DFT results

| crystal | case | method | average length of the Gd–N bonds [Å] | shortest non-bonded C...H distance between molecules [Å] | nearest H–H distance between neighbouring molecules [Å] | nearest C–C distance between neighbouring molecules [Å] |
|---|---|---|---|---|---|---|
| solid Gd(C13H32N3Si2)(hmds)2 (C13H32N3Si2 has SMILES CC(C)N=C([N-]C(C)C)N([Si](C)(C)C)[Si](C)(C)C) | hypothetical P21/c molecular crystal with 4 formula units in the primitive cell, packing taken from the Ce analog | rev-vdW-DF2 | 2.316 | 2.76 | 2.19 | 3.64 |